Computed values

## silicon vacancy close to the Si(110)/SiO<sub>2</sub> interface, 2.9 Å into the Si from interface 1, at a site bonded to 4 Si
TASK results
remark: one site in one model; the same calculation in HSE06 missed its lab check
transition level above valence band of Si (0/-1): 0.54 eV

## Ca-doped antipolar orthorhombic Pbca Hf<sub>0.5</sub>Zr<sub>0.5</sub>O<sub>2</sub> with 3.12% Ca on the cation sites and 1.56% charge-compensating O vacancies on the O sites, clamped to the polar phase's (001) plane at +1% biaxial strain, in its own lowest orientation, one quasi-random Zr16Hf15CaO63 cell
HSE06 on r2SCAN+rVV10 geometries results
remark: not checked against measurements
computed band gap (counting any defect levels): 5.5 eV

## Li–Au pair (neutral atoms, isolated), lowest electronic state found, spin-unrestricted
scalar-relativistic r2SCAN results
net number of unpaired spins (0.125 Å apart): 2
net number of unpaired spins (0.15 Å apart): 2
net number of unpaired spins (0.2 Å apart): 2
net number of unpaired spins (0.25 Å apart): 2
net number of unpaired spins (0.3 Å apart): 2
net number of unpaired spins (0.35 Å apart): 0.00

## gas-phase silylation Ir(acac)(CO)2 + Si2H6 → Ir(SiH3)(CO)2 + SiH3OC(CH3)(CHC(CH3)(O)), acac: acetylacetonate
ωB97X-D3(BJ) results
Ir-O distance (reacting bond in the first reactant): 2.04 Å
Ir-O Mayer bond order (reacting bond in the first reactant): 0.94
Hirshfeld charge on the Ir in the first reactant: 0.09 e
Si-Si distance (reacting bond in the second reactant): 2.33 Å
Si-Si Mayer bond order (reacting bond in the second reactant): 0.95
Hirshfeld charge on the Si at the reaction site in the second reactant: 0.2 e

## reaction Ga(GeH<sub>3</sub>)Cl<sub>2</sub>⁺(g) → Ga(GeH<sub>3</sub>)Cl(g) + Cl⁺(g)
ωB97M-V//ωB97X-D3(BJ) results
remark: not checked against measurements
dissociation energy at 0 K: 7.61 eV

## GaN [P6<sub>3</sub>mc], wurtzite structure, under a constant hydrostatic pressure of 4 GPa, in shear on (0001) along [1-100], other stresses relaxed, stress and strain counted from the hydrostatic state
DFT (r2SCAN) results
distance between the Ga-N neighbours that the load stretches most (at 17.5% shear strain): 1.968 Å
distance between the Ga-N neighbours that the load stretches most (at 21% shear strain): 1.982 Å
distance between the Ga-N neighbours that the load stretches most (at 24.5% shear strain): 1.997 Å
distance between the Ga-N neighbours that the load stretches most (at 28% shear strain): 2.017 Å
distance between the Ga-N neighbours that the load stretches most (at 31.5% shear strain): 2.047 Å
distance between the Ga-N neighbours that the load stretches most (at 33% shear strain): 2.068 Å

## fluorinated β-Ga2O3(010), with 11.6 F per nm², ligand transfer F* + Hhfac → hfac* + HF, which hands hfac to a top Ga atom (originally bonded to 3 F and 2 O), 1.37 nm² cell
ωB97M-V//r2SCAN+rVV10 results
remark: not checked against measurements; the surface is metastable, as it has a lower form
adsorption energy before reaction (negative if bound): -1.43 eV
reaction energy (from the separated reactants to the separated products): -0.56 eV
reaction energy (from the separated reactants to the adsorbed products, before desorption): -1.35 eV
desorption energy of the gaseous product: 0.79 eV
reaction energy (from the separated reactants to the separated products, in the surface's lowest form found): -0.74 eV

## fourth transition state in the aqueous cleavage of the Sn-O bond of Sn(OH)3-OGa(OH)2(H2O) (a cluster model of an oxide of In, Ga, Zn or Sn, such as IGZO or ITO) by H2O2 (keeping its O-O bond), 3 further explicit waters, etchant at 1 mol/L, a path on which the metal first binds the new group; at this point: Sn-O breaks
B3LYP-D4/C-PCM results
Sn-O distance (bond to the leaving group): 3.321 Å
magnitude of the imaginary frequency: 73 cm-1

## ordered Hf<sub>0.5</sub>Zr<sub>0.5</sub>O<sub>2</sub> [Pc], hafnium–oxygen divacancy, polar orthorhombic phase, Hf and Zr in alternate (001) planes, charge -2, on the O site with 2 Hf at 2.04 to 2.13 Å and 1 Zr at 2.17 Å
DFT (r2SCAN) results
remark: such values missed their lab check
initial-state O 1s binding-energy shift from the perfect crystal (one atom 3.8 Å from the defect's centre): -0.25 eV

## gaseous Fe(CO)3(SMe2)⁺, doublet, cation of: tricarbonyl(dimethyl sulfide)iron
ωB97X-D3(BJ) results
remark: a ground state's spin is unsure
Hirshfeld charge on the Fe atom: 0.12 e
least positive Hirshfeld charge on one carbonyl ligand: 0.14 e
most positive Hirshfeld charge on one carbonyl ligand: 0.16 e
Hirshfeld charge on the dimethyl sulfide ligand: 0.43 e
Hirshfeld spin population on the Fe atom: 1.09
lowest Hirshfeld spin population on one carbonyl ligand: -0.04

## a-TiO<sub>2</sub> with a surface OH coverage of 4.1 per nm², reaction O-H* + MoO2Cl2 → O-MoO2Cl* + HCl at a full inhibitor layer of trimethoxy(propyl)silane (bound by Si(nPr)(OMe)3 + H* → SiC5H13O2* + CH4O; 2.0 per nm²), less one molecule per cell,, 1.46 nm² cell, gas at 10 Pa
transition-state theory on optB88-vdW//r2SCAN+rVV10 results
remark: not checked against measurements; one patch of a glass that a learned potential made; with estimated vibrations
Arrhenius activation energy of the reaction from the adsorbed state (400 °C): 1.02 eV
log10 of the rate constant of the reaction from the adsorbed state in s⁻¹ (400 °C): 5.2
log10 of the reverse rate constant in s⁻¹ (400 °C): 9.0
Arrhenius activation energy of desorption of the gaseous product (400 °C): 0.41 eV
log10 of the rate constant of desorption of the gaseous product in s⁻¹ (400 °C): 11.9
log10 of the reaction probability per collision (400 °C): -3.3

## Si(100)-p(2×2) (clean, buckled dimers), C atom (in CH3; bonded to 3 H, and to Si of the surface) of reacted AlMeCl2 (split into AlCl2 (on Si) and CH3 (on Si)), coverage 0.85 per nm²
r2SCAN ΔSCF on r2SCAN+rVV10 geometries results
remark: its lab check passed, but had no case like this; other products may be lower
core-level C 1s binding energy (from the vacuum level of the adsorbate-free surface, calibrated to one measured line): 288.85 eV

## hydroxylated monoclinic ZrO<sub>2</sub> (-111) surface with a bridging OH density of 4.5 nm⁻², reaction O-H* + hexyne → O-(hexyne·H)* (hexyne = 3-hexyne), 1.33 nm² cell
optB88-vdW//r2SCAN+rVV10 results
remark: r2SCAN+rVV10 missed its lab check on barriers; a lower path may exist
activation barrier (from the adsorbed state): 1.15 eV
transition-state energy (relative to the separated reactants): 0.27 eV

## SrTiO<sub>3</sub> in its perovskite form, (111) film clamped to the lattice of LaNiO3, space group C2/m, pseudocubic axes a ≤ b ≤ c
PBEsol on r2SCAN+rVV10 geometries results
remark: not checked against measurements
mean Born effective charge of Sr along a: 2.52 e
mean Born effective charge of Sr along b: 2.55 e
mean Born effective charge of Sr along c: 2.55 e
mean Born effective charge of Ti along a: 7.24 e
mean Born effective charge of Ti along b: 7.29 e
mean Born effective charge of Ti along c: 7.29 e

## dissociative attachment of a free electron to SiHBr (gas phase, products SiH⁻ and Br)
PBE0-D3(BJ)//ωB97X-D3(BJ) results
remark: not checked against measurements
thermochemical threshold energy at 0 K: 2.40 eV

## rhombohedral BaTiO<sub>3</sub> [R3m], interstitial K atom
hybrid DFT (HSE06) results
remark: this charge state isn't settled
distance from the K atom to its nearest neighbour, O (charge +1): 2.22 Å
distance from the K atom to its nearest neighbour, O (charge 0): 2.23 Å

## gas-phase reaction Si(CH3)3(N(C(CH3)(NCH3))(CH3)) → Si(CH2)(CH3)(N(C(CH3)(NCH3))(CH3)) + CH4
r2SCAN+rVV10//PBE0-D3(BJ) results
remark: the same calculation in ωB97M-V missed its lab check on main-group barriers
activation enthalpy at 298 K (one step): 303.3 kJ/mol

## an isolated pair of neutral K and Cr atoms, lowest electronic state found, spin-unrestricted
scalar-relativistic Hartree-Fock results
remark: unlike r2SCAN's
net number of unpaired spins (1.1 Å apart): 5
net number of unpaired spins (1.2 Å apart): 5
net number of unpaired spins (1.3 Å apart): 5
net number of unpaired spins (1.4 Å apart): 5

## reaction [Zn(H<sub>2</sub>O)<sub>6</sub>]²⁺ + C<sub>3</sub>H<sub>3</sub>NS ⇌ [Zn(C<sub>3</sub>H<sub>3</sub>NS)(H<sub>2</sub>O)<sub>5</sub>]²⁺ + H<sub>2</sub>O in aqueous solution, ligand, in any protonation state: thiazole
ωB97M-V/SMD//B3LYP-D4 with 12 explicit outer waters plus a DLPNO-CCSD(T) correction found without them results
remark: the same calculation in ωB97M-V/SMD missed its lab check; the method's mean absolute error on like measurements is 2.3 log units
log10 of the binding constant at 25 °C: 3.8

## wurtzite AlN with Sr on 25% of the cation sites and Hf on 25% of the cation sites, stress-free, one quasi-random Al24Sr12Hf12N48 cell
r2SCAN+rVV10 results
longitudinal sound speed along c at open circuit: 5.59 km/s

## SiFCH3* → SiCH3* + F* step on ruthenium/silicon-terminated CsCl-type RuSi(110)
harmonic transition-state theory on optB88-vdW//rev-vdW-DF2 results
remark: the same calculation in rev-vdW-DF2 missed its lab check on barriers; no saddle, and the path may rise further
log10 of the forward rate constant in s⁻¹ (200 °C): 6.4
log10 of the forward rate constant in s⁻¹ (300 °C): 7.5
log10 of the forward rate constant in s⁻¹ (400 °C): 8.3
log10 of the backward rate constant in s⁻¹ (300 °C, per site at unit coverages): 12.4

## amorphous mixed oxide of indium, gallium and zinc in the atomic proportions 1:3:6, O atom (bonded to 1 Ga and 3 Zn; 3.07 Å from the defect) at an O vacancy (charge +2; the missing O was bonded to 4 Zn; nearest metals Zn at 2.2 Å, Zn at 2.3 Å, Zn at 2.5 Å, Zn at 2.6 Å and Zn at 2.7 Å)
LAK on r2SCAN geometries results
remark: such values missed their lab check; a learned potential made the glass
quadrupole coupling C_Q of ¹⁷O: 3.20 MHz

## lone Ca atom on a substrate-free pristine 1T-TiS<sub>2</sub> single layer, where it lands, in a periodic sheet of 48 atoms
r2SCAN+rVV10 results
work function (on the atom's side): 4.24 eV

## Ni2GeP [Pbcm], r2SCAN structure, axes c < b < a
r2SCAN + Boltzmann transport with a constant mean free path results
remark: not checked against measurements
transverse orbital magnetoresistance Δρ/ρ (averaged over three axes, with field times mean free path at 100 T nm): 4.6 %
transverse orbital magnetoresistance Δρ/ρ (averaged over three axes, with field times mean free path at 1000 T nm): 82 %
longitudinal orbital magnetoresistance Δρ/ρ (averaged over three axes, with field times mean free path at 100 T nm): 2.5 %
longitudinal orbital magnetoresistance Δρ/ρ (averaged over three axes, with field times mean free path at 1000 T nm): 31 %

## interstitial oxygen in amorphous indium zinc oxide (In:Zn = 5:1), at a site where it rests at charge 0 as a peroxide ion, with O bonded to In at 2.26 Å, In at 2.33 Å, and O bonded to Zn at 2.06 Å, In at 2.29 Å, In at 2.36 Å
HSE06 (relaxed in HSE06) results
remark: a learned potential made the glass; not checked against measurements, and a related check on crystals missed; the RPA puts such levels lower in energy; one site in one model
transition level below conduction band (0/-2): 0.45 eV

## Se-site N in free-standing 1T-HfSe<sub>2</sub> single layer
hybrid DFT (HSE06) results
remark: depends on the cell's size; not checked against measurements
formation energy when neutral (from N2 gas and solid Se): 1.07 eV

## InGaZnO<sub>4</sub> (amorphous, low density, 5.24 g/cm³), O atom (bonded to 1 In and 2 Ga at 1.83 to 2.13 Å), defect-free, quenched sample 2
DFT (r2SCAN) results
remark: such values missed their lab check; a learned potential made the glass
quadrupole coupling C_Q of ¹⁷O: 3.73 MHz
field-gradient asymmetry η: 0.16

## clean β-Si<sub>3</sub>N<sub>4</sub>(0001) slab, surface N atom (bonded to 2 Si, and to O of the adsorbate; 0.2 Å below the adsorbate-free surface's top heavy atom) beside reacted O3 (split into O (on Si) and O2 (on N and Si)), coverage 0.67 per nm²
PBEsol ΔSCF on r2SCAN+rVV10 geometries results
remark: its lab check passed, but had no case like this; the surface is metastable, as it has a lower form; other products may be lower; less sure, as electrons probably drifted into a level that the hole pulls down
core-level N 1s binding energy (from the vacuum level of the adsorbate-free surface, calibrated to one measured line): 405.31 eV
core-level N 1s binding-energy shift (relative to the substrate's own line): 2.50 eV

## α-cristobalite SiO<sub>2</sub>(101) with 4.9 single Si-OH groups per nm², reaction O-GaEt2* + NH3 → O-GaEt(NH2)* + C2H6 (co-reactant's ligand exchange; following O-H* + GaEt3 → O-GaEt2* + C2H6; the grafted Ga is bonded to one O and one OH of the surface), 1.63 nm² cell
HSE06-D3(BJ)//r2SCAN+rVV10 results
remark: not checked against measurements
adsorption energy before reaction (negative if bound): -1.03 eV
reaction energy (from the separated reactants to the separated products): -0.40 eV
reaction energy (from the separated reactants to the separated products, at the best site found): -0.79 eV
reaction energy (from the separated reactants to the adsorbed products, before desorption): -0.70 eV
desorption energy of the gaseous product: 0.30 eV

## Pt [Fm-3m], interstitial B, in the lowest form on its migration path
RPBE results
remark: the same calculation in PBEsol missed its lab check
isotropic principal value of the elastic dipole (positive if it expands the crystal): 13.8 eV

## amorphous Al2O3 with 7.2 OH per nm², reaction MoOF4 → MoOF3* + F* at a full inhibitor layer of aniline (bound by aniline + OH* → C6H6N* + H2O; 4.5 per nm²), 1.11 nm² cell, gas at 10 Pa
transition-state theory on optB88-vdW//r2SCAN+rVV10 results
remark: not checked against measurements; from a constrained structure, not a true saddle; one patch of a glass that a learned potential made; the slab has a lower form; the top may be a constrained point on the way into the layer; with estimated vibrations
log10 of the rate constant of the reaction from the adsorbed state in s⁻¹ (400 °C): 2.7

## aqueous conversion of [In(CH3N5)(OH)2(H2O)3]⁺ (distorted octahedral, singlet, ligand bound by 1 ring N, protonated at ring N) to [In(CH2N5)(OH)(H2O)5]⁺ (pentagonal bipyramidal, singlet, ligand bound by 1 ring N), balanced by liquid water; ligand, in any protonation state: 5-aminotetrazolate
r2SCAN-D4/SMD//B3LYP-D4 with no outer waters results
remark: not checked against measurements
standard Gibbs energy change at 25 °C: 13.8 kJ/mol